According to a collision-limit estimate on ωB97M-V//PBE0-D3(BJ), the gas-phase reaction TaF5(NHMe2) → TaF5 + HNMe2 (remark: not checked against measurements) has an upper bound on log10(k∞/s⁻¹) at 200 °C of 2.2, an upper bound on log10(k∞/s⁻¹) at 300 °C of 5.0 and an upper bound on log10(k∞/s⁻¹) at 400 °C of 7.0.
According to DD-PBE0, self-trapped holes (a peroxide at charge +2) in amorphous Ga-Zn oxide (Ga:Zn = 1:1) (on atoms within a few Å of an O site at the top of the valence band, originally bonded to Zn at 1.89 Å, Zn at 1.90 Å, Zn at 1.91 Å) (remark: a learned potential made the glass; not checked against measurements, and a related check on crystals missed; a single hole may be bound too weakly; one site in one model; a lower form of another sort isn't counted) has an Ec − ε(+1/+2) of 2.86 eV, a donor ionization energy (0/+1) of 3.04 eV, an ε(+1/+2) − Ev of 1.26 eV and an ε(0/+1) − Ev of 1.07 eV.
According to PBE0-D3(BJ), gaseous GaCl2(NC4H8) (NC4H8: pyrrolidino) has a dipole moment of 3.03 D, an energy of the highest-lying occupied molecular orbital of -6.89 eV, a theoretical H-L gap of 5.75 eV, a zero-point vibrational correction of 320.6 kJ/mol, an absolute entropy at 298 K (standard state) of 420 J/(mol K) and a strongest infrared absorption peak, harmonic wavenumber of 446 1/cm.
According to r2SCAN, a Ga atom (neighbours O at 1.87, 1.87 and 1.88 Å; H at 1.57 Å; nearest metal Zn at 2.94 Å; 1.57 Å from the defect) at an O vacancy holding one H (charge -1; as H on metal; the missing O was bonded to 2 In and 1 Ga; nearest metals In at 1.9 Å, Ga at 1.9 Å, In at 2.1 Å, Zn at 3.9 Å and Zn at 3.9 Å) in a-InGaZnO₄ (low density, 5.53 g/cc) (remark: not checked against measurements; a learned potential made the glass; metals trap two of the electrons, and in HSE06 such forms are almost never as stable as charge +1; without the cell's charged background, about 0.2 eV higher per unit of positive charge; with the core hole its sign may differ) has a ΔEB(Ga 1s, initial state) with respect to the pristine-film Ga average of -0.03 eV and an initial-state ΔBE(Ga 1s) vs. the same atom without the defect of -0.24 eV.
At the RPBE//rev-vdW-DF2 level, the decomposition of surface-bound AlHCl₂ to surface-bound AlHCl and chlorine adatom on Mo(110) (remark: no saddle was found on the path) shows a peak energy of the proposed reaction pathway with respect to the adsorbed reactant of 0.00 eV and an E_max(proposed path) − E(gas-phase reactant) of -1.67 eV.
According to ωB97M-V//ωB97X-D3(BJ), gaseous Si(vinyl)2 (name: divinylsilicon) has an energy change on structural relaxation of the cation after vertical ionization of -0.49 eV and a negative-ion energy change on relaxing from the neutral's geometry of -0.11 eV.
According to ωB97M-V//ωB97X-D3(BJ), the gas-phase dissociation Mo(PF3)5⁺ → Mo(PF3)4 + PF3⁺ (remark: not checked against measurements) has an energy of dissociation at 0 K of 4.77 eV.
At the LAK on r2SCAN geometries level, an O atom (bonded to 2 Ga and 2 Zn; 2.88 Å from the defect) at an O vacancy holding one H (charge -1; as H on metal; the missing O was bonded to 2 Ga and 1 Zn; nearest metals Ga at 1.4 Å, Zn at 1.5 Å, Ga at 2.1 Å, Zn at 3.1 Å and Ga at 3.3 Å) in amorphous gallium zinc oxide with an atomic Ga:Zn ratio of 2:1 (remark: such values missed their lab check; a learned potential made the glass; metals trap two of the electrons, and in HSE06 such forms are almost never as stable as charge +1) shows an electric quadrupole coupling constant C_Q of the O-17 nucleus of 3.20 MHz.
At the rev-vdW-DF2 level, the CCC adsorbate on the Al/Rh-terminated RhAl(110) facet shows a net QTAIM charge on the adsorbate of -1.74 e, a work function change upon adsorption at one adsorbate per 1.01 nm² of 0.16 eV and a highest harmonic wavenumber of the adsorbate of 1499 1/cm.
According to RPBE, interstitial Cu in CuAl₂ (copper dialuminide) (I4/mcm, #140) (remark: not checked against measurements) has a defect formation energy (effective), E_f^eff, for the on-stoichiometry crystal at 300 °C of 1.01 eV.
At the HSE06 ΔSCF on r2SCAN+rVV10 geometries level, a Si atom (in a molecule with no bond to the surface; bonded to H and 3 N) of intact adsorbed SiH(NMe2)3 on amorphous SiO₂ surface with OH at an areal density of 4.1 nm⁻² (0.69 nm⁻² coverage) (remark: not checked against measurements; one small patch, and a learned potential made the glass; the surface is metastable, as it has a lower form) shows a core-level Si 2p3/2 binding-energy shift (relative to Si bonded to H and 3 N in gaseous SiH(NMe2)3) of 0.58 eV.
According to HSE06, Sn₄NiLu (Cmmm, #65) (r²SCAN geometry, a < c < b setting) has a ⟨vF⟩ of 8.77 ×10⁵ m/s.